First-principles data

ZrGaAl₂ (space group I4/mmm, tetragonal) (10 GPa) was studied in rVV10, where its density of states N(E) averaged over approximately EF ± 0.2 eV equals 0.303 states/eV per atom and its average Fermi velocity equals 6.700 10⁵ m/s.
Zn3AgCu2 (space group P4/mmm) was studied in GGA-PBEsol, where its density of states N(E) averaged over approximately EF ± 0.2 eV equals 0.250 states/eV per atom, its unscreened plasma energy averaged over polarisation directions equals 9.108 eV, its bare in-plane plasma frequency ωp,ab equals 9.253 eV, its product of resistivity and electron mean free path, averaged over directions equals 7.770 10⁻¹⁶ Ω m², its basal-plane resistivity scaling figure of merit (ρ0λ) equals 7.337 10⁻¹⁶ Ω m² and its c-axis resistivity–mean free path product equals 8.810 10⁻¹⁶ Ω m².